With GGA-PBEsol, we obtain for Sr2WMoO8 (I-4, No. 82) a hole mass (harmonic mean over directions) of 2.439 m_e, a shear modulus (Hill average) of 33.19 GPa, a Young's modulus (Hill average) of 86.21 GPa, an elastic constant C11 of 120.4 GPa, an elastic constant C12 of 61.79 GPa and an elastic constant C13 of 44.89 GPa. Calculations on Sr2Mg4BiSb3 (Amm2, No. 38) with r²SCAN+rVV10 (remark: doubtful) yield a hole mass (harmonic mean over directions) of 0.317 m_e. Calculations on Al2Si2O7 (C2/m, No. 12) with r2SCAN meta-GGA (remark: doubtful) yield a hole mass (harmonic mean over directions) of 1.898 m_e. With GGA-PBEsol, we obtain for CsRbMg2Cl6 (Fm-3m, No. 225) (remark: doubtful) a hole mass (harmonic mean over directions) of 1.240 m_e.